Computed values

r²SCAN+rVV10 predicts that Ca2CoCuN2 [Pmmm, no. 47] has a largest spin moment on one atom of 1.446 μB.

HSE06 predicts that YMn2O6 [P-31m, no. 162] has a largest spin moment on one atom of 2.682 μB.